TiCo6Si3Ge3 (#156) by LDA (VWN) => magnetic moment 0.0 μB/atom
BaSrAl8 (#12) by r²SCAN => density of states within about 0.4 eV of the Fermi level 0.251 states/eV per atom
ScNi6C2TeS (Pm) by r²SCAN (remark: doubtful: it includes the strain energy of another functional's geometry) => formation energy -0.2 eV/atom
LaLuB12 (Fm-3m) by PBEsol => density of states within about 0.4 eV of the Fermi level 0.132 states/eV per atom
Cu3Sn(0001) (#194), 6.4 Å slab by PBE (remark: doubtful: it includes the strain energy of another functional's geometry) => surface energy 0.8 J/m2
rhombohedral bismuth(0001), 11.6 Å slab by revPBE => calculated band gap 0.0 eV [lab value: bulk Bi (R-3m): smallest direct gap 0.01 eV (0 K, L-point gap of a semimetal, indirect band overlap)]
TiTaSi2 (P-6m2) by PBEsol => volume 15 Å³/atom
Mn3ZnS4 (#221) by LDA => density 5.154 g/cm³, mean distance to the nearest neighbour 2.435 Å, lattice constant a 4.870 Å, mean distance from Mn to its 6 nearest neighbours 2.435 Å, mean distance from Zn to its 6 nearest neighbours 2.435 Å
beta-magnesium dichloride, sheet, 3 monolayers by PBE+D3(BJ) => mean distance to the nearest neighbour 2.501 Å, height between the outermost atoms 14.46 Å
BaPbTi2O6 (Pmm2), neutral O interstitial, 30-atom cell by PBEsol => calculated widest gap near the Fermi level 1.547 eV, calculated gap between filled and empty levels 1.547 eV
Li4NaAg3S4 (P-43m) by r²SCAN (remark: doubtful: it includes the strain energy of another functional's geometry) => energy of mixing from LiAgS and LiNaS in the F-43m structure 3.205 meV/atom
β-GaAlO3 by PBEsol => lattice constant a 12.11 Å, lattice constant b 3.000 Å, lattice constant c 5.718 Å, β of the conventional cell 103.5 °